We ran r²SCAN+SOC on Ta2V2Si4AsP3 in I4mm, #107 (remark: doubtful: it includes the strain energy of another functional's geometry) and found that its mixing enthalpy with respect to P4mm TaVSi2As2 and P4mm TaVSi2P2 is 17.37 meV per atom.